Calculated properties

GGA-PBEsol gives the F interstitial (F_i) in 3C-gallium phosphide (at the energy minimum of the migration path) (remark: not checked against measurements) a V_rel (q = -1, E_F = VBM) of 6.3 Å^3 and a relaxation volume (charge state -1, electron reservoir at the CBM) of 9.7 Å^3.
r2SCAN with half a core hole gives an O atom (neighbours In at 2.11 Å (which has 5 O), In at 2.14 Å (6 O), In at 2.18 Å (6 O), In at 2.31 Å (4 O); 2.59 Å from the defect) at an O vacancy (charge 0; the missing O was bonded to 4 In; nearest metals In at 1.9 Å, In at 2.0 Å, In at 2.6 Å, In at 2.6 Å and In at 3.6 Å) in non-crystalline In–Ga–Zn oxide with [In]:[Ga]:[Zn] = 3:1:1 (broadened by 1 eV, energy scale aligned to the experimental peak of ZnO) (remark: not checked against measurements; a learned potential made the glass) an O K-edge absorption intensity at the top of peak 1 of 4 (as a cross section) of 1.12 Mb, a σ_abs at O K-edge peak 2 of 4 of 0.79 Mb, a peak absorption cross section σ_peak at the oxygen K edge (3rd peak out of 4) of 0.84 Mb and an O K-edge XAS intensity at the top of peak 4 of 4 (as a cross section) of 0.74 Mb.
r2SCAN ΔSCF on r2SCAN+rVV10 geometries gives an I atom (in HfI3; bonded to Hf, and to Al of the surface; one of 3 alike) of reacted HfI4 (split into HfI3 (on Al and O) and I (on Al)) on bare alpha-Al2O3 (0001) (adsorbed at a surface density of 0.73 × 10¹⁴ per cm²) (remark: its lab check passed, but had no case like this; other products may be lower) an I 3d5/2 binding energy (referenced to the vacuum level of the adsorbate-free surface, calibrated to one measured line) of 625.67 eV.
scalar-relativistic r2SCAN gives a pair of neutral Be and P atoms in vacuum (lowest-energy electronic solution found) a HOMO energy at 0.3 Å of -8.18 eV, a HOMO energy at 0.35 Å of -8.13 eV, a HOMO energy at 0.4 Å of -8.25 eV, a HOMO energy at 0.45 Å of -8.02 eV, a HOMO energy at 0.5 Å of -7.47 eV and a HOMO energy at 0.6 Å of -6.69 eV.
r2SCAN+rVV10 gives an unsupported (010) nanosheet comprising 3 cationic layers of orthorhombic Pca21-ZrO2 (polar axis [001], no adsorbates) (remark: not checked against measurements; it may have no barrier to the lower form; only metastable; the k-mesh can miss a band edge) a bulk-referenced EA on the higher-vacuum-level side of the slab of 3.41 eV and an electron affinity measured from the bulk E_C to the lower of the two surface vacuum levels of 3.09 eV.
B2GP-PLYP-D3(BJ)//ωB97X-D3(BJ) predicts that the removal of one iodine atom from an isolated SnBr2I molecule to leave SnBr2 (remark: not checked against measurements) has a D_0 of 0.87 eV.
ωB97M-V/SMD//B3LYP-D4 predicts that the first transition state in the aqueous cleavage of the Si-O bond of Si(OH)3-OGa(OH)2(H2O) (a cluster model of a silicate of Ga) by OH⁻ (3 further explicit waters, etchant at 1 mol/L, associative path; at this point: Si-O forms and 2 H transfers) has a bond order (Wiberg) of the Si–O linkage to the departing fragment of 0.67, a charge of the central Si in Knizia's intrinsic atomic orbital scheme of 1.85 e, a leaving O atom charge (IAO) of -0.98 e and a Si-O WBO (bond being formed) of 0.47.
ωB97X-D3(BJ) predicts that the intermediate complex on the reactant side of the transition state for the gas-phase insertion TaI5 + SiCl2 → Ta(SiCl2I)I4 (S = 0) has a r_Ta–I (bond cleaved in the reaction) of 2.85 Å, a Mayer bond order of the Ta–I bond broken in the reaction of 0.69, a r_Ta–Si (bond formed during the reaction) of 3.67 Å, a Ta-Si MBO (bond formed on reaction) of 0.03, a r_Si–I (bond formed during the reaction) of 2.67 Å and a Si-I MBO (bond formed on reaction) of 0.71.
r2SCAN+rVV10 predicts that Si0.5Ge0.5(100)-(2×1) with one H per dimer atom, after adsorption of 3.3 HCl per nm² (lateral cell area of 1.23 nm²) (remark: a rebuilt layer, which a real surface needn't reach; one random arrangement of the alloy) has a mean net atomic charge (Bader) of added H with 1 Si neighbours of -0.67 e and a d_H-Si (avg.), added H bound to 1 Si of 1.486 Å.
r2SCAN+rVV10//rev-vdW-DF2 predicts that adsorbed atomic F on Al-terminated RuAl(100) precovered with CH3 at 5.6 × 10¹⁴ cm⁻² (simulation cell of 1.07 nm² in the surface plane) (remark: the same calculation in rev-vdW-DF2 missed its lab check on clean surfaces) has a surface binding energy of the adsorbate, E_b (negative if bound) of -5.35 eV and a shift in adsorption energy vs. the clean surface (positive if weaker) of 0.36 eV.
DFT-LDA gives wurtzite AlN with Mg on 8.33% of the cation sites and Ti on 8.33% of the cation sites ((0001) film at -1% biaxial strain, one quasi-random Al40Mg4Ti4N48 cell) (remark: not checked against measurements) a piezoelectrically stiffened longitudinal sound velocity along the c axis of 10.25 km/s.
harmonic transition-state theory on r2SCAN+rVV10//rev-vdW-DF2 gives the loss of one H atom from adsorbed CH2CHCHCH to the N/Ti-terminated TiN(100) surface, leaving CHCHCHCH* and H* (remark: the same calculation in rev-vdW-DF2 missed its lab check on barriers) a base-10 logarithm of the forward reaction rate constant in s⁻¹ at 200 °C of -1.4, a base-10 logarithm of the forward reaction rate constant in s⁻¹ at 300 °C of 1.0, a base-10 logarithm of the forward reaction rate constant in s⁻¹ at 400 °C of 2.7 and a lg(k_rev/s⁻¹) at 300 °C, site-normalised, unit coverages of 7.6.
DD-PBE0 on HSE06 geometries gives C on O's site next to Ge on Si's site in alpha-quartz SiO2 (P3221) (charge -1, spin 1/2, about C1 symmetry, nucleus: Ge with 3 O at 1.78 Å and 1 C at 1.82 Å, part of the defect, 1.82 Å from the atom with the most spin) an e²qQ/h of ⁷³Ge of 80.7 MHz and a N↑ − N↓ in the atom's Voronoi cell of 0.033 electrons.
HSE06-D3(BJ)//r2SCAN+rVV10 predicts that the reaction N-H* + HfCp(NMe2)3 → N-Hf(C5H5)(NMe2)2* + HNMe2 (first ligand exchange) on β-Si3N4(0001) with 6.0 NH2 and 6.0 NH per nm² (1.50 nm² cell) (remark: not checked against measurements; includes a rearrangement after desorption) has an energy required to desorb the gaseous product of -0.55 eV.
ωB97M-V//ωB97X-D3(BJ) gives gaseous HfCl(NH2) (name: amidochlorohafnium) (remark: the spin-orbit correction may lower a closed shell slightly too much) a multiplicity of the most stable spin state of 1.
HSE06 on r2SCAN geometries predicts that an O atom (bonded to 2 In and 2 Zn at 1.95 to 2.17 Å) in non-crystalline In–Ga–Zn oxide with [In]:[Ga]:[Zn] = 3:1:2 (pristine, quenched model 7) (remark: such values missed their lab check; a learned potential made the glass) has a ¹⁷O C_Q of 1.65 MHz.